Compound & Symmetry & System & Theory & Configurational energy relative to the ordered R$\bar{3}$m structure containing 29% unlike pairs [meV per atom] \\
\hline
Pb7S4Se3 & R-3m & R-3m order with 14% unlike pairs & DFT (LDA) & 0.112 \\
rhombohedral In$_{3}$N$_{7}$Sc$_{4}$ & R$\bar{3}$m, rhombohedral & R-3m order with 43% unlike pairs & DFT-PBE & 10.08 \\
rhombohedral Al$_{3}$N$_{7}$Sc$_{4}$ & R$\bar{3}$m, rhombohedral & R-3m order with 14% unlike pairs & DFT-PBEsol & 1.544 \\